Crystal	System	Theory	Remark	Result
bilayer of HfSSe (Se-Hf-S from the bottom) on HfSSe (S-Hf-Se from the bottom) sliding from AbC AbC to AbC BcA stacking	atomic planes listed from the bottom, A/B/C for anions and a/b/c for cations	optB86b-vdW	not checked against measurements; sensitive to the choice of valence shells	interlayer binding energy (AbC AbC stacking) 22.63 meV Å⁻²; interlayer slip barrier from AbC AbC stacking 31.61 meV per unit cell; areal energy barrier to sliding, leaving the AbC AbC stacking configuration 2.711 meV Å⁻²; ΔE_slide out of AbC BcA stacking 3.83 meV per unit cell; peak interlayer shear stress out of AbC AbC stacking 518 MPa
a bilayer of ZrSSe (Se-Zr-S from the bottom) on SnS2 sliding from AbC AcB to AbC BaC stacking	sites lettered from the bottom, anions in capitals, strained to a common lattice	rev-vdW-DF2	not checked against measurements; sensitive to the choice of valence shells	interlayer binding energy in AbC BaC stacking 18.46 meV Å⁻²; barrier height for sliding out of AbC BaC stacking 21.09 meV per unit cell; area-normalized sliding barrier from AbC BaC stacking 1.784 meV Å⁻²; barrier height for sliding out of AbC AcB stacking 10.50 meV per unit cell; maximum interlayer shear stress for sliding out of AbC BaC stacking 396 MPa
8-layer MoSe2 with AbA BcB CaC AbA BcB CaC AbA BcB stacking	atomic planes listed from the bottom, A/B/C for anions and a/b/c for cations	optB86b-vdW	not checked against measurements; sensitive to the choice of valence shells	binding energy per interface between layers 24.98 meV Å⁻²
parallel bilayer of CdI2-type ZnCl2 on HfS2 sliding from AbC AbC to AbC BcA stacking	stacking listed bottom to top, anions in uppercase, layers strained to a common in-plane lattice constant	optB86b-vdW	not checked against measurements; this method probably binds layers somewhat too strongly	interlayer binding energy (AbC AbC stacking) 18.87 meV Å⁻²; interlayer slip barrier from AbC AbC stacking 16.46 meV per unit cell; areal energy barrier to sliding, leaving the AbC AbC stacking configuration 1.479 meV Å⁻²; ΔE_slide out of AbC BcA stacking 6.82 meV per unit cell